GaCaSr2N3 [P4/mmm], +3.6% [110]/[001] shear strain by r2SCAN0 -> theoretical minimum direct energy gap 1.236 eV, E(ε) − E(0) 2.199 meV atom⁻¹, shear stress component 1.068 GPa
CH4 [I-43m], pressurized to 0.5 GPa by vdW-DF-C09 -> lowest ω_opt(Γ) (< 0 if imaginary) 238.8 cm^-1